First-principles data

WO₃–PbO–TeO₂ glass (40 mol% WO₃, 36 mol% PbO, 24 mol% TeO₂) was studied in r²SCAN+rVV10 (remark: a learned potential made the glass), where its density equals 7.089 g/cc, its Young's modulus E equals 37.6 GPa, its average cation CN equals 5.35, its average bond length equals 2.179 Å and its energy of formation equals -1.82 eV per atom.